First-principles data

compound & system & method & remark & result \\
\hline
Ce-alloyed polar Pca2₁ HfO$_2$ with Ce on 6.25% of cation sites & film constrained in plane to the (001) net of the polar phase, biaxially strained by +2%, own lowest-energy orientation, alloy modeled by one Hf$_{30}$Ce$_2$O$_{64}$ SQS & HSE06 on r2SCAN+rVV10 geometries & not checked against measurements & calculated band gap (counting any defect levels) 3.93 eV \\
In-Ga-Zn oxide (amorphous, 1:1:4 metal atomic ratio) & O atom (bonded to 1 In, 1 Ga and 2 Zn; 3.47 Å from the defect) at an O vacancy holding one H (charge -1; as H on metal; the missing O was bonded to 4 Zn; nearest metals Zn at 1.5 Å, Zn at 1.7 Å, In at 2.1 Å, Zn at 2.7 Å and Zn at 3.3 Å) & LAK on r2SCAN geometries & such values missed their lab check; a learned potential made the glass; it may ionize in a larger cell; metals trap two of the electrons, and in HSE06 such forms are almost never as stable as charge +1 & quadrupole coupling C_Q of ¹⁷O 2.43 MHz \\
beta-N$_4$Si$_3$ & Re on the Si site ($\mathrm{Re_{Si}}$), total magnetic moment 2 μB for q = -5 and 1 μB for q = -6 & r2SCAN meta-GGA & an unsure charge correction & mass-weighted displacement ΔQ between the charge states (-5/-6) 1.53 amu^½ Å; largest displacement of an atom between the charge states (-5/-6) 0.09 Å \\
splitting of Al(SiH$_3$)$_3$⁺ in vacuum into neutral Al(SiH$_3$)$_2$ and the SiH$_3$ cation & - & ωB97M-V//ωB97X-D3(BJ) & not checked against measurements & dissociation energy at 0 K 2.59 eV \\
an isolated pair of neutral Ar and I atoms & lowest electronic state found, the interaction energy over the bare nuclei's repulsion & scalar-relativistic r2SCAN & not checked against measurements & screening function (2 Å apart) 0.000806; screening function (2.2 Å apart) 0.000448; screening function (2.4 Å apart) 0.000239; screening function (2.6 Å apart) 0.000121; screening function (2.8 Å apart) 5.6e-05; screening function (3 Å apart) 2.2e-05 \\
Cl-Si(100) surface (2×1, 1 Cl on each dimer atom) & etch step (*Ge)(*Si)(*SiCl)SiCl + HCl(g) → (*Si)(*SiCl)SiCl2 + *GeH (HCl breaking the Si-Ge back bond; Ge in place of one of the site's Si neighbours), simulation cell of 1.18 nm² & r2SCAN+rVV10 & not checked against measurements & adsorption energy before reaction (negative if bound) -0.17 eV; reaction energy (from the separated reactants to the product) 0.29 eV \\
adsorbed HfCl$_4$ on the clean (001) face of tetragonal W$_2$N (isostructural with β-Mo$_2$N) & non-dissociative adsorption, θ = 0.68 nm⁻² & r2SCAN+rVV10 & the surface is metastable, as it has a lower form & shortest bond from adsorbate Hf to surface W 2.89 Å; shortest bond from adsorbate Cl to surface W 2.52 Å; largest change in Hf-Cl bond length on adsorption 0.197 Å \\
In-Ga-Zn oxide (amorphous, 2:2:1 metal atomic ratio) & Ga atom (bonded to 4 O; 3.35 Å from the defect) at interstitial H (charge -1; as a hydroxyl; nearest metals Ga at 2.7 Å, Zn at 2.7 Å, In at 2.9 Å, In at 2.9 Å and In at 3.1 Å) & LAK on r2SCAN geometries & such values missed their lab check; a learned potential made the glass; metals trap two of the electrons, and in HSE06 such forms are almost never as stable as charge +1 & quadrupole coupling C_Q of ⁷¹Ga -13.9 MHz \\